When Si diffusion in fcc Ir along the Σ3 (111) symmetric tilt grain boundary with tilt axis [1-10] is calculated with RPBE (remark: the same calculation in r2SCAN missed its lab check), the activation energy including any defect formation (along [1-10]) is 2.66 eV, the activation energy including any defect formation (along [11-2]) is 2.66 eV, the activation energy in the easiest direction minus the bulk's is -0.33 eV and the activation energy in the easiest direction minus the bulk's, plus the segregation energy is -0.45 eV.

When an In atom (bonded to 6 O; 2.62 Å from the defect) at interstitial H (charge -1; as a hydroxyl; nearest metals In at 2.5 Å, In at 2.6 Å, In at 2.8 Å, In at 2.9 Å and In at 3.0 Å) in amorphous In2O3 (a-In2O3) is calculated with r²SCAN (remark: not checked against measurements; a learned potential made the glass; it may ionize in a larger cell; metals trap two of the electrons, and in HSE06 such forms are almost never as stable as charge +1; includes a lasting rearrangement of the glass; without the cell's charged background, about 0.2 eV higher per unit of positive charge; with the core hole its sign may differ), the initial-state In 1s binding-energy shift (relative to its element's mean in the defect-free film) is -0.20 eV and the initial-state In 1s binding-energy shift (relative to the same atom without the defect) is -0.43 eV.

When the aqueous reaction CH3C(O)OOH + Ge(GeH3)3(OGeH3) → CH3COOH + Ge(GeH3)2(OGeH3)2 (undissociated molecules at 1 mol/L in pure water, no explicit solvent) is calculated with r2SCAN-D4/SMD//B3LYP-D4 (remark: checked against only a few measurements), the Gibbs energy of reaction at 25 °C is -352.9 kJ/mol.

When Hf on Y's site next to interstitial H in cubic Y2O3 (Ia-3) (charge 0, C1 symmetry, local vibrational mode: the highest of 3) is calculated with r²SCAN, the share of the mode's kinetic energy (on the defect's H) is 0.98 and the angle of the motion from a ⟨110⟩ direction (for the defect's H) is 8 degrees.

We ran RPBE//r2SCAN+rVV10 on the reaction Ga(CH3)3(g) → Ga(CH3)2* + CH3* (dissociative adsorption; Ga(CH3)2 goes to the N atom and CH3 to the Ga atom) at two bonded surface atoms (bare Ga and bare N) on clean GaN(10-10) with its in-plane lattice constants changed by +1.5% (1.35 nm² cell) (remark: not checked against measurements) and found that its adsorption energy before reaction (negative if bound) is -0.13 eV and its reaction energy (from the separated reactants to the product) is -1.18 eV.

When one impact of a neutral 50 eV Ar atom on monoclinic-phase HfO2(-111) without adsorbates (incident at 55° from the normal, on a line that passes 1.49 Å from O 0.6 Å below the top and 0.70 Å from Hf 0.9 Å below the top, slab at 0 K, depths below the host's highest atom, negative above it) is calculated with r2SCAN molecular dynamics (remark: one trajectory, not a mean), the kinetic energy of the projectile (at 0.8 fs) is 50.02 eV, the kinetic energy of the projectile (at 5 fs) is 50.03 eV, the kinetic energy of the projectile (at 9.2 fs) is 50.03 eV, the kinetic energy of the projectile (at 13.4 fs) is 50.01 eV, the kinetic energy of the projectile (at 17.6 fs) is 49.99 eV and the kinetic energy of the projectile (at 21.7 fs) is 49.97 eV.

When the reaction Al-O + NH3 → Al-NH2 + H-O of one molecule with one Al-O bond in non-crystalline LaAlO3 (lowest found in a search over such bonds) is calculated with r2SCAN on r2SCAN+rVV10 geometries (remark: the same calculation in r2SCAN+rVV10 missed its lab check on reaction energies; a learned potential made the glass; the search is unsure in glasses with a metal), the reaction energy (from the free gas and the empty glass, negative if favourable) is 0.20 eV.

We ran transition-state theory on HSE06-D3(BJ)//r2SCAN+rVV10 with a ωB97M-V cluster correction on the reaction Si(SiH3)4(g) → Si(SiH3)3* + SiH3* (dissociative adsorption) at the two atoms of one dimer (bare Si and bare Si) on otherwise H-covered Si(001)-2×1 (2.36 nm² cell) (remark: r2SCAN+rVV10 missed its lab check on barriers) and found that its log10 of the rate constant of crossing the barrier in s⁻¹ (from the adsorbed state, 400 °C) is 6.1, its log10 of the rate constant of crossing the barrier in s⁻¹ (from the adsorbed state, 600 °C) is 7.5, its log10 of the rate constant of crossing the barrier in s⁻¹ (from the adsorbed state, 800 °C) is 8.4 and its log10 of the rate constant of crossing the barrier in s⁻¹ (from the adsorbed state, 1000 °C) is 9.0.